DFT results

crystal, space group, case, method, remark, result
Ti5Ge2Si3, P2/m, -, r2SCAN, -, minimum first-shell distance around Ge 2.734 Å; longest Ge–neighbour distance in the first coordination sphere 2.863 Å
triclinic CaGe₂O₅, -, under an applied pressure of 6 GPa, HSE06, doubtful: two programs disagree under PBEsol, minimum first-shell distance around Ge 1.730 Å
Si₂GeC₃, Cm, -, r2SCAN, -, minimum first-shell distance around Ge 1.934 Å; longest Ge–neighbour distance in the first coordination sphere 1.983 Å
Pb₃Ge₅Se₂Te₆, Cm, -, r2SCAN, -, minimum first-shell distance around Ge 2.559 Å; longest Ge–neighbour distance in the first coordination sphere 3.477 Å
SnSi₃C₂Ge₂, Cm, -, r2SCAN, -, minimum first-shell distance around Ge 2.353 Å; longest Ge–neighbour distance in the first coordination sphere 2.815 Å
Hf₂PtGe, P2₁/m, -, r2SCAN, -, minimum first-shell distance around Ge 2.609 Å; longest Ge–neighbour distance in the first coordination sphere 3.073 Å
magnesium metagermanate, P2₁/m, -, HSE06+D3, -, minimum first-shell distance around Ge 1.716 Å; longest Ge–neighbour distance in the first coordination sphere 1.775 Å
Sr₂Ge₃Se₈, C2/m, -, r2SCAN, -, minimum first-shell distance around Ge 2.534 Å; longest Ge–neighbour distance in the first coordination sphere 2.682 Å
CoNi7Si2Ge2, Pm, -, r2SCAN, -, minimum first-shell distance around Ge 2.327 Å; longest Ge–neighbour distance in the first coordination sphere 2.776 Å